r2SCAN+rVV10//rev-vdW-DF2 gives atomic Cl coadsorbed with a pre-existing CO adlayer (7.8 nm⁻²) on Si-terminated NiSi2(111) (1.15 nm² cell) (remark: the same calculation in rev-vdW-DF2 missed its lab check on clean surfaces; the layer rearranges into a lower form than its reference; an adsorbed state may be short-lived; the layer has a lower arrangement that the search missed; the layer is metastable) a binding energy to the surface (negative if bound) of -3.59 eV.
r2SCAN on HSE06 geometries gives Sr on Hf's site next to Y on Hf's site in HfZrO4 (space group Pc) (polar orthorhombic phase, Hf and Zr in alternate (001) planes, charge 0, spin 1/2, about C1 symmetry, nucleus: Y with 8 O at 2.11 to 2.53 Å, part of the defect, 4.35 Å from the atom with the most spin) (remark: a lower, rearranged state exists) a spin density integrated over the atom's Voronoi cell of 0.001 electrons.
r2SCAN+rVV10 predicts that Mg_4 on TiN(111):O, with O in all sites of the next N layer (unreacted with the surface) (remark: this method missed its lab check; an idealized termination) has an energy of the heaped or upright form relative to the flat-lying form of 1.15 eV.
harmonic transition-state theory on r2SCAN+rVV10//rev-vdW-DF2 predicts that the reaction Ir(MeCp)(chd)* → Ir(chd)* + (MeCp)* on Ir(111) precovered with 5.6 NH per nm² (1.61 nm² cell, chd: 1,3-cyclohexadiene) (remark: the same calculation in rev-vdW-DF2 missed its lab check on clean surfaces' barriers; the layer has a lower arrangement that the search missed; the search may have missed a lower arrangement of the layer; DFT didn't follow the whole path; may be too fast, as any rise to the separated fragments isn't counted) has a decadic logarithm of the forward rate coefficient in s⁻¹ at 200 °C of -6.9, a decadic logarithm of the forward rate coefficient in s⁻¹ at 300 °C of -3.3, a decadic logarithm of the forward rate coefficient in s⁻¹ at 400 °C of -0.8 and a log10 γ (reaction probability per gas-phase collision with the surface, no blocking by the layer, 300 °C) of -11.0.